[r2SCAN+rVV10] BaTiO3–CaTiO3 perovskite superlattice with (111) orientation, alternating 3 and 1 cation planes, zero stress, space group P1 (remark: not checked against measurements): effective CN of Ca atoms = 7.8, largest Ca displacement magnitude u_max from ideal positions = 0.46 Å, average Ti bond length = 1.947 Å, minimum Ti bond distance d_min = 1.816 Å, effective CN of Ti atoms = 5.3, largest Ti displacement magnitude u_max from ideal positions = 0.21 Å
[r2SCAN+rVV10] perovskite CaTiO3 with 2 Bi for Ca and 1 Ca vacancy in 8 formula units, lowest arrangement found, stress-free, space group Pm (remark: not checked against measurements): effective CN of Ca atoms = 7.7, largest Ca displacement magnitude u_max from ideal positions = 0.33 Å, average Ti bond length = 1.946 Å, minimum Ti bond distance d_min = 1.824 Å, effective CN of Ti atoms = 5.7, largest Ti displacement magnitude u_max from ideal positions = 0.16 Å
[r2SCAN+rVV10] Ca-doped antipolar orthorhombic Pbca Hf0.5Zr0.5O2 with 6.25% Ca on the cation sites and 3.12% charge-compensating O vacancies on the O sites, film constrained in plane to the (001) net of the polar phase, biaxially strained by -2%, own lowest-energy orientation, alloy modeled by one Hf15Zr15Ca2O62 SQS: average effective coordination number of Ca = 5.8, average bond length of Ca = 2.313 Å, average effective coordination number of Hf = 6.6, average bond length of Hf = 2.122 Å, average effective coordination number of Zr = 6.6, average bond length of Zr = 2.144 Å
[r2SCAN+rVV10] tetragonal ZrO2:Ca,W (P42/nmc, 3.12% Ca and 3.12% W relative to all cations), cell and ions relaxed to zero stress, single Zr30CaWO64 SQS cell: average effective coordination number of Ca = 7.7, average bond length of Ca = 2.344 Å, average effective coordination number of Zr = 6.6, average bond length of Zr = 2.152 Å, average effective coordination number of W = 4.1, average bond length of W = 1.825 Å